First-principles data

[SevenNet-0 (machine-learned potential)] AgPtSrGe2 in I-4m2: formation energy = -0.56 eV per atom
[BLYP+SOC] gamma′-Co3Ti, biaxially strained by -2.4% in the (110) plane: magnetic moment = 0.07 μB per atom
[PET-MAD-S 1.6 (machine-learned potential)] Si2SeO3 in C2: elastic Debye temperature = 410.0 K
[LDA] ordered Hf0.5Zr0.5Pd2 in Cmmm: density of states within about 0.4 eV of the Fermi level = 0.542 states/eV per atom
[PET-MAD-S 1.6 (machine-learned potential)] GaInMgTe2S2 in P1 (remark: without LO-TO splitting): highest zone-center phonon = 337 cm⁻¹
[r²SCAN] TaLaSrBaO6 in Cm: mean distance from Ba to its 5 nearest neighbours = 2.748 Å, mean distance from Sr to its 5 nearest neighbours = 2.592 Å
[PET-OMAD-S (machine-learned potential)] Hf2ZrS6 in Cm, +1% uniaxial strain along [100]: volume = 21.8 Å³ per atom
[PBEsol] Ga3AsBi2 in P3m1: volume = 28.6 Å³ per atom
[r²SCAN] purple plague (gold dialuminide), biaxially strained by -1.2% in the (001) plane: lowest optical phonon at the zone centre (negative if imaginary) = 232.9 cm⁻¹
[r²SCAN] CoIrMoW in Pmmm, biaxially strained by -1.2% in the (001) plane (remark: without LO-TO splitting): highest zone-center phonon = 239 cm⁻¹
[BEEF-vdW] SnSb2Te4 in R-3m, biaxially strained by +2.4% in the (0001) plane: energy relative to the unstrained cell = 7.221 meV/atom, mean in-plane stress, positive in tension = 1.349 GPa
[GAM] Si2SO3 in C2: mean electronic relative permittivity = 2.754, long-wavelength refractive index (mean over directions) = 1.660
[MACE-MPA-0 (machine-learned potential)] Ti2HfPb3O9 in P4mm: bulk modulus = 69 GPa
[AM05] Ti2Pd3 in C2/m (remark: doubtful: it includes the strain energy of another functional's geometry): formation energy = -0.59 eV per atom
[r²SCAN+SOC] PdPt3 in I4/mmm, biaxially strained by +3% in the (001) plane (remark: doubtful): energy relative to the unstrained cell = 13.79 meV/atom
[SevenNet-0 (machine-learned potential)] NbTa2 in Fd-3m: Poisson's ratio (Hill average) = 0.407, longitudinal speed of sound in a polycrystal = 3.929 km/s, transverse speed of sound in a polycrystal = 1.558 km/s, elastic Debye temperature = 197.3 K